* Rb$_{2}$Ra$_{2}$SO$_{2}$ (space group C2/m, no. 12): PET-MAD-S 1.6 (machine-learned potential) volume 32.0 Å³/atom
* Rh$_{2}$AuZn$_{3}$ (space group Cmmm, no. 65): r²SCAN volume 13.9 Å³/atom